Simulation summary

With GGA-PBEsol, we obtain for hexagonal BaLiSn in P6_3/mmc a volume of 31 Å³ per atom.